SevenNet-l3i5+D3(BJ) (machine-learned potential) predicts that orthorhombic ordered Sr0.5Ca0.5HfO3 in Imm2 (remark: without LO-TO splitting) has a highest zone-center phonon of 802 cm⁻¹.

PBE+D4 gives cubic LaAlO3 (+2% biaxial strain in the (111) plane) an energy relative to the unstrained cell of 11.51 meV/atom and a mean in-plane stress, positive in tension of 8.524 GPa.